crystal & case & functional & remark & result \\
\hline
surface-fluorinated α-Al$_{2}$O$_{3}$(0001), 15.3 F nm⁻² & ligand transfer F* + Hhfac → hfac* + HF, which hands hfac to a top Al atom (originally bonded to 3 O and 3 F), surface unit cell of 1.37 nm² & RPBE//r²SCAN+rVV10 & not checked against measurements & initial-state adsorption energy E$_{ads}$ (negative values indicate binding) 0.33 eV; net reaction energy including product desorption, relative to the separated reactants, for the lowest-energy surface form found 2.75 eV \\
Si(001) 2x1 (rest of the surface covered with H) & reaction GeH3C4H9(g) → GeH2C4H9* + H* (dissociative adsorption) at the two atoms of one dimer (bare Si and bare Si), 2.36 nm² surface cell & HSE06-D3(BJ)//r²SCAN+rVV10 & not checked against measurements & initial-state adsorption energy ΔE$_{ads}$ (negative if energetically favourable) -0.78 eV; E$_{rxn}$ of the product vs. separated reactants -2.83 eV \\